{"formula": "Bi2MgBa", "sg": "No. 11", "xc": "r²SCAN+rVV10", "ΔEf [eV per atom]": -0.82}
{"formula": "Tl3SbSe3", "sg": "No. 198", "xc": "r²SCAN+rVV10", "ΔEf [eV per atom]": -0.42}
{"formula": "ZrS3C2N2", "sg": "No. 1", "xc": "r²SCAN+rVV10", "ΔEf [eV per atom]": -0.38}
{"formula": "Rh4Ca3Ge4", "sg": "No. 217", "xc": "DFT (LDA)", "ΔEf [eV per atom]": -0.81}
{"formula": "HfHg3Se2F6", "sg": "No. 164", "xc": "r²SCAN+D4", "ΔEf [eV per atom]": -2.22}
{"formula": "GaNaH4", "sg": "No. 159", "xc": "r²SCAN+rVV10", "ΔEf [eV per atom]": -0.11}
{"formula": "half-Heusler LiGaSn", "sg": "F-43m", "xc": "DFT-r2SCAN", "ΔEf [eV per atom]": -0.25}
{"formula": "AgLi3H", "sg": "No. 123", "xc": "DFT-r2SCAN", "ΔEf [eV per atom]": -0.20}
{"formula": "Ga8Pt4Li", "sg": "No. 221", "xc": "DFT-r2SCAN", "ΔEf [eV per atom]": -0.64}
{"formula": "FeSb2", "sg": "No. 58", "case": "nonmagnetic calculation", "xc": "DFT-r2SCAN", "ΔEf [eV per atom]": 0.14, "measured": "FeSb2 (Pnnm): formation enthalpy = -15.1 kJ/mol (298 K)"}
{"formula": "Rh2NaGe", "sg": "No. 225", "xc": "DFT-PBEsol", "ΔEf [eV per atom]": -0.16}
{"formula": "AgLi2Sb", "sg": "No. 216", "xc": "DFT-HSE06", "ΔEf [eV per atom]": -0.53}
{"formula": "Ag3CsSe2", "sg": "No. 12", "xc": "r²SCAN+rVV10", "ΔEf [eV per atom]": -0.53}
{"formula": "ScCN2H(CN2)", "sg": "Cm", "xc": "DFT-r2SCAN", "ΔEf [eV per atom]": -0.55}
{"formula": "PdK3F5", "sg": "No. 127", "xc": "r²SCAN+rVV10", "ΔEf [eV per atom]": -2.51}
{"formula": "SrLaBr5", "sg": "P21/m", "xc": "r²SCAN+rVV10", "ΔEf [eV per atom]": -2.27}
{"formula": "SiO2", "sg": "No. 12", "xc": "r²SCAN+rVV10", "ΔEf [eV per atom]": -3.03, "measured": "SiO2 (phase not stated): formation enthalpy = -910 kJ/mol (298 K)"}
{"formula": "Ca3AsCl3", "sg": "No. 221", "xc": "DFT-r2SCAN", "ΔEf [eV per atom]": -2.32}
{"formula": "LaIrH2", "sg": "Cmcm", "xc": "DFT-r2SCAN", "ΔEf [eV per atom]": -0.70}
{"formula": "Cu3Ac3Sb4", "sg": "No. 220", "xc": "DFT-r2SCAN", "ΔEf [eV per atom]": -0.90}
{"formula": "Ag2Sr", "sg": "No. 191", "xc": "DFT-r2SCAN", "ΔEf [eV per atom]": -0.27}
{"formula": "Y2RuI2", "sg": "P-3m1", "xc": "r²SCAN+rVV10", "ΔEf [eV per atom]": -0.89}
{"formula": "CaPdAu2", "sg": "P4/mmm", "xc": "DFT-r2SCAN", "ΔEf [eV per atom]": -0.62}
{"formula": "K3VO4", "sg": "P213", "xc": "DFT-r2SCAN", "ΔEf [eV per atom]": -2.35}